DFT results

With RPBE at r2SCAN's lattice, we obtain for the B–Li complex (B$_\text{Si}$–Li$_\text{i}$) in diamond cubic silicon (charge 0, C3v symmetry, local vibrational mode: the 2nd highest of 2, 2-fold degenerate) a harmonic vibrational frequency (64-site supercell, single k-point) of 572 1/cm.